When LiCuTe [#216] is calculated with PBEsol, the compression modulus is 54 GPa.

When SrCaAgBi [F-43m] is calculated with PET-OMAD-S (machine-learned potential), the compression modulus is 36 GPa.

When Sr2Li2MgO2Se2 [#139] is calculated with PBEsol, the compression modulus is 61 GPa.

We ran PET-OMat-S (machine-learned potential) on La2AuSi3 [P-6m2] and found that its compression modulus is 83 GPa.

We ran PET-OMat-S (machine-learned potential) on Mn2OSe [#122] (remark: not the ground state) and found that its compression modulus is 71 GPa.

We ran HSE06 on Ti2CuNi3Al2 [#115] and found that its compression modulus is 169 GPa.

We ran PBEsol on Pd3Si [#221] and found that its compression modulus is 206 GPa.

When YNi4Ge [#65] is calculated with HSE06, the compression modulus is 154 GPa.

We ran HSE06 on TaRhAuMn [I-4m2] and found that its compression modulus is 185 GPa.

When YCuC2 [#38] is calculated with MACE-MPA-0 (machine-learned potential), the compression modulus is 136 GPa.

We ran r²SCAN on Zr2C [#166] and found that its compression modulus is 124 GPa.

We ran PBEsol on ordered BaSn0.75Ge0.25O3 [#1] and found that its compression modulus is 48 GPa.

We ran PBEsol on Ag2CdGeTe3Se [#8] and found that its compression modulus is 47 GPa.

When GaBiSe [#11] is calculated with rVV10, the compression modulus is 21 GPa.

We ran MACE-MPA-0 (machine-learned potential) on BaMgCu2 [#166] and found that its compression modulus is 32 GPa.

When Al2AsSb [Pmn21] is calculated with PBEsol, the compression modulus is 62 GPa.

When MgHf2Pt2 [#71] is calculated with PET-OMat-S (machine-learned potential), the compression modulus is 146 GPa.

When ordered In0.2Ga0.8As [#160] is calculated with PET-MAD-S 1.6+D3(BJ) (machine-learned potential), the compression modulus is 63 GPa.

When Co2NiAl3 [#12] is calculated with PBEsol, the compression modulus is 172 GPa.

We ran PBEsol on Cd3Zn3S5Se [#156] and found that its compression modulus is 66 GPa.

When Cu2TeI5Br [#1] is calculated with PET-OMat-S+D3(BJ) (machine-learned potential), the compression modulus is 18 GPa.

When BaCdPt2In [#22] is calculated with SevenNet-l3i5 (machine-learned potential), the compression modulus is 74 GPa.

When ordered Ba0.5Ca0.5HOAt [#8] is calculated with HSE03, the compression modulus is 22 GPa.

We ran PBEsol on Zr3AlC [#221] and found that its compression modulus is 145 GPa.